| formula | space group | system | method | remark | result |
|---|---|---|---|---|---|
| zinc-blende silicon carbide | - | nitrogen-vacancy pair (NC–VSi), lowest formation energy configuration for each q | hybrid DFT (HSE06) | the spin is unsure; a charge isn't stable at this strain; not checked against measurements | (+1/0) transition level above the valence band maximum under +2% biaxial (001) in-plane strain, for the lowest-energy orientation -0.057 eV |
| cubic Y2O3 | Ia-3 | Al on Y's site next to interstitial O, in its lowest form at each charge | hybrid DFT (HSE06) | it may have changed its form; not checked against measurements | (0/-2) transition level above the valence band maximum under +2% biaxial (001) in-plane strain, for the lowest-energy orientation 2.234 eV |